Computed values

| formula | space group | system | functional | average DOS within approximately ±0.4 eV of the Fermi level [states/eV per atom] | spin polarisation in the vicinity of the Fermi level [%] | maximum spin magnetic moment on a single atom [Bohr magnetons] |
|---|---|---|---|---|---|---|
| Sr2CuB2O6 | R-3m | at 12 GPa | PW91 | 0.195 | -80.93 | 0.656 |